Calculated properties

Crystal & Space group & Case & Theory & Remark & Ionization energy [eV] & observed \\
\hline
Cd3SSeTe & Cm & (010) surface, 4.4 Å film & DFT (LDA) & - & 5.9 & - \\
zinc blende AlP (110) & - & 11.6 Å thin film & revPBE+D3(BJ) & - & 5.8 & - \\
CdZnTe2 & Pmn21 & (100) surface, 6.8 Å film & DFT (r2SCAN) & - & 5.7 & - \\
TiGeO4 & Cmmm & (010) surface, 12.9 Å film & DFT-PBE & - & 7.9 & - \\
4H-SnS$_2$ & - & freestanding sheet, 2-layer stack & PBEsol+D3(BJ) & - & 6.8 & SnS2 (P-3m1): ionisation energy 6.44 eV (single crystal, 300 K, slight surface contamination, possible band bending, XPS) \\
Li$_6$TeO$_6$ (10-11) & R-3, rhombohedral & 10.0 Å thin film & HSE06@PBE & - & 6.3 & - \\
beta-Si3N4 & P63/m & (0001) surface, 7.3 Å film & r2SCAN+D3(BJ) & - & 6.0 & - \\
Li$_2$HOI (001) & Pnma, orthorhombic & 13.0 Å thin film & HSE06@PBE & - & 6.5 & - \\
InGaAlAs$_3$ (11-20) & P3m1, trigonal & 8.3 Å thin film & DFT (r2SCAN) & - & 5.4 & - \\
alpha-cristobalite GeO$_2$ (001) & P4$_1$2$_1$2, tetragonal & 10.8 Å thin film & HSE06@PBE & - & 9.4 & - \\
tetragonal BiOBr & P4/nmm & sheet, 1 layer & r2SCAN+D3(BJ) & - & 7.6 & BiOBr (P4/nmm): ionisation energy 5.94 eV (as-prepared powder, UPS) \\
Al$_4$PAs$_2$Sb (11-20) & P3m1, trigonal & 8.2 Å thin film & DFT-PBE & - & 5.2 & - \\
Ga$_2$NAs (11-20) & R3m, rhombohedral & 7.2 Å thin film & DFT-PBE & - & 4.9 & - \\
MgTaNbO$_6$ (100) & P-42$_1$m, tetragonal & 7.1 Å thin film & DFT-PBEsol & - & 7.9 & - \\
In3As2Sb & Imm2 & (100) surface, 8.9 Å film & DFT-PBE & - & 4.8 & - \\
marcasite-type FeP$_2$ (010) & Pnnm, orthorhombic & 16.8 Å thin film & HSEsol & doubtful: the step to a band edge, which was taken from another method's bands, may not hold here & 5.9 & - \\
MgTe (10-10) & P6$_4$22, hexagonal & 14.2 Å thin film & DFT (r2SCAN) & - & 6.0 & - \\
CdZnO2 & P3m1 & (11-20) surface, 8.4 Å film & DFT (r2SCAN) & - & 5.8 & - \\
rutile SnO$_2$ (100) & P4$_2$/mnm, tetragonal & 4.8 Å thin film & DFT (r2SCAN) & - & 8.4 & SnO2 (P42/mnm): ionisation energy 8.6 eV \\
MgBe$_3$O$_4$ (11-20) & P3m1, trigonal & 4.3 Å thin film & HSE06@PBE & - & 7.3 & - \\
GaTaO$_4$ (110) & I4$_1$/amd, tetragonal & 6.8 Å thin film & DFT-PBEsol & - & 7.6 & - \\
InGaAsSb & Pmm2 & (100) surface, 10.9 Å film & DFT-PBE & - & 4.5 & - \\
GaAlO$_3$ & R3m, rhombohedral & freestanding sheet, number of layers: 1 & PBE+D3 & doubtful & 8.4 & - \\
InGaSe2 & P63mc & sheet, 1 layer & HSE06@PBE & doubtful & 6.5 & - \\